When MoF6 adsorbed on a full inhibitor layer of butylphosphonic acid (bound by BuPO3H2 → PC4H10O3* + ½ H2; 5.6 per nm²), less one molecule per cell, on bare TiN(100) slab (slab cell with a surface area of 1.78 nm²) is calculated with r2SCAN+rVV10 (remark: it binds more strongly between the inhibitors; the adsorbed precursor is ionized, so this holds only at about one per cell), the d(F_mol···H_inh), shortest is 2.23 angstrom, the h(Mo) of the precursor above the uppermost heavy atom of the unperturbed layer is -0.3 angstrom and the Bader charge of the adsorbate is -0.85 e.